DFT results

RPBE//r²SCAN+rVV10 run on Si(111) with one F on each top Si atom, etch step (*Si)3SiF + FNO(g) → (*Si)2SiF2 + *Si(NO) (FNO breaking the Si-Si back bond), 1.15 nm² supercell (remark: r2SCAN+rVV10 missed its lab check on barriers; a lower path may exist; a structure isn't fully relaxed; its electronic state is in doubt; the path was followed in a higher electronic state) finished: activation barrier (from an intermediate) = 1.11 eV
HSE06-D3(BJ)//r²SCAN+rVV10 run on amorphous SiO2 with 4.1 OH per nm², reaction O-H* + O-SiMe2(NMe2)* → (O)2SiMe2* + HNMe2 (later ligand exchange; following O-H* + SiMe2(NMe2)2 → O-SiMe2(NMe2)* + HNMe2; the grafted Si is bonded to one O of the surface), 1.45 nm² cell (remark: r2SCAN+rVV10 missed its lab check on barriers; a lower path may exist; one patch of a glass that a learned potential made) finished: activation barrier = 0.92 eV, reverse barrier (from the adsorbed products) = 1.00 eV